Computed values

hexagonal Hf3Cr3AsP2 [P-62m]
functional: WC
remark: doubtful: it includes the strain energy of another functional's geometry
ΔH_mix relative to HfCrP (P-62m) and HfCrAs (P-62m): 29.75 meV/atom